Simulation summary

formula & symmetry & functional & electron effective mass m* [m₀] \\
\hline
Mg3PI3 & Pm & r²SCAN & 0.25 \\